At the HSE06 level, Nd3GaTe2 [Immm, No. 71] (remark: 4f levels left out) shows a theoretical band gap of 0.0 eV. According to r2SCAN+rVV10, HgAsO3 [P-31m, No. 162] has a net moment of 0.0 μB per atom. At the Slack's formula on r2SCAN's elastic constants level, Zn2TiON2 [Cmc2_1, No. 36] shows a lattice thermal conductivity at 300 K by Slack's formula of 3.8 W/(m K). According to r2SCAN, TmNiGe2 [Cmcm, No. 63] has a resistivity at 300 K of 27 μΩ cm. At the r2SCAN level, ScAg3 [Pmmn] shows a bulk modulus of 99 GPa. According to r2SCAN, a (010)-oriented surface of Ti6CrCo5 [Cmmm, No. 65] has a work function of 4.3 eV. At the an optimally tuned hybrid with spin-orbit coupling level, sodium tellurite [P2_1/c, No. 14] shows a theoretical band gap of 5.4 eV. At the r2SCAN+U level, zinc orthovanadate [C2/m, No. 12] shows an energy of formation of -2.1 eV per atom. According to Meep, on r2SCAN, La5AuIn2 [I4/mcm, No. 140] (gap: HSE06) has a mask's difference in best focus between two pitches of 13.1 nm and a contrast of the mask's dense lines of 92.5 %. At the G₀W₀@r2SCAN level, BaOsSi [P4/nmm] shows a lifetime of electrons at 2 eV by G0W0 of 3.6 fs, an inelastic mean free path of electrons at 2 eV by G0W0 of 1.4 nm, an inelastic mean free path of electrons at 5 eV by G0W0 of 0.7 nm, a lifetime of holes at 2 eV by G0W0 of 3.3 fs and an inelastic mean free path of holes at 2 eV by G0W0 of 1.02 nm. At the r2SCAN+rVV10 level, a (011)-oriented surface of YGeTe4 [Cmc2_1, No. 36] shows a surface energy of 0.3 J/m². At the PBEsol level, a (001)-oriented surface of Zr4Zn2O [C2/m, No. 12] shows a surface energy of 1.8 J/m². According to Meep, on r2SCAN, HfZnAl2 [P4/mmm, No. 123] has a wire-grid extinction ratio at 365 nm of 32.0 dB and a wire-grid transmittance at 365 nm of 66 %. At the r2SCAN+D4 level, As2Te [P-3m1, No. 164] shows a volume of 25 Å³ per atom. At the HSE06 level, TiSn9O20 [C2/m, No. 12] shows a net moment of 0.0 μB per atom. According to Meep, on r2SCAN, SrNiSn3 [I4mm, No. 107] has a wire-grid extinction ratio at 193 nm of 9.3 dB and a wire-grid transmittance at 193 nm of 26 %. At the Eliashberg theory (on r2SCAN's linear response, with PBEsol's spin-orbit correction) level, tungsten aluminum boride [Cmcm, No. 63] shows a Sommerfeld coefficient γ in r2SCAN, with any correction for spin-orbit coupling of 1.58 mJ/(mol K²), a superconducting temperature by anisotropic Eliashberg theory in r2SCAN, with any correction for spin-orbit coupling of 0.0 K, an electron-phonon coupling λ in r2SCAN, with any correction for spin-orbit coupling of 0.24, a superconducting temperature by isotropic Eliashberg theory in r2SCAN, with any correction for spin-orbit coupling of 0.0 K, a product of λ and the phonons' mean square energy of 336.1 meV² and a logarithmic mean energy of the phonons that couple in r2SCAN, with any correction for spin-orbit coupling of 24.3 meV. According to r2SCAN+rVV10, AgCu2SbS4 [I-42m, No. 121] has an energy of formation of -0.3 eV per atom. According to r2SCAN, Ag3BiMg2O6 [R-3c, No. 167] has an energy of formation of -1.4 eV per atom. According to r2SCAN, SrPd2Bi2 [P21/m] has an energy of formation of -0.6 eV per atom. According to Boltzmann equation in r2SCAN+U, with O's mass set to 32, vanadium monoxide [Pmmn, No. 59] (temperature: 300, mass of: O, mass: 32.0) has a mean width of the phonons, as a share of their frequency, at 300 K by the Boltzmann equation in r2SCAN+U, with one element's mass changed of 0.37 %, a share of the lattice thermal conductivity that is tunnelling between modes at 300 K by the Boltzmann equation in r2SCAN+U, with one element's mass changed of 0.20 %, a share of the heat-carrying phonons' scattering that is by four-phonon collisions at 300 K by the Boltzmann equation in r2SCAN+U, with one element's mass changed of 12.0 % and a free path beyond which half of the heat is carried at 300 K by the Boltzmann equation in r2SCAN+U, with one element's mass changed of 44.6 nm. At the r2SCAN level, CdAlSbS [Pmn2_1, No. 31] shows a density of 4.48 g/cm³, an energy above competing phases of 21 meV/atom and a cohesive energy of 3.12 eV/atom. According to Boltzmann equation in r2SCAN, SrZn2O3 [Immm] has a share of the lattice thermal conductivity that is tunnelling between modes at 300 K by the Boltzmann equation in r2SCAN of 9.72 %, a ratio of the best direction's lattice thermal conductivity to the worst's at 300 K by the Boltzmann equation in r2SCAN of 1.21, a lattice thermal conductivity in r2SCAN at 300 K in the worst direction of 4.13 W/(m K), a mean width of the phonons, as a share of their frequency, at 300 K by the Boltzmann equation in r2SCAN of 4.98 % and a mean lattice thermal conductivity at 300 K by the Boltzmann equation in r2SCAN of 4.55 W/(m K). According to r2SCANh, of the electrons alone, at long wavelengths, Pb2Ti3O8 [P21/m] has a birefringence of 0.085 and a refractive index of 2.288. At the HSE06 level, GeTeSe [P2_1/c, No. 14] shows a theoretical band gap of 1.5 eV. According to r2SCAN, LuPtF7 [P2_1/c, No. 14] has a density of 6.88 g/cm³, an energy above competing phases of -54 meV/atom and a cohesive energy of 4.60 eV/atom. According to Slack's formula on r2SCAN's elastic constants, In2TiO5 [Pnma] has a lattice thermal conductivity at 300 K by Slack's formula of 4.62 W/(m K). According to HSE06 with spin-orbit coupling where it matters, averaged at 300 K, over all directions, SrLa2O4 [Cmce, No. 64] has a mean hole mass in HSE06 of 1.83 mₑ. At the r2SCAN level, ZnHfO3 [R-3c, No. 167] shows an energy of formation of -2.9 eV per atom. According to PBEsol, with the gap widened to HSE06's, silver sulphide [Cmcm, No. 63] has an electronic permittivity with the gap widened to HSE06's of 7.1 and a static permittivity with the gap widened to HSE06's of 9.2. According to r2SCAN, Sr3Ir2O9 [R-3c, No. 167] has a volume of 13 Å³ per atom. At the Meep, on r2SCAN+rVV10 with the gap of HSE06 level, CuHg2AlTe4 [I-42m, No. 121] shows a wire-grid extinction ratio at 365 nm of 18.7 dB and a wire-grid transmittance at 365 nm of 71 %.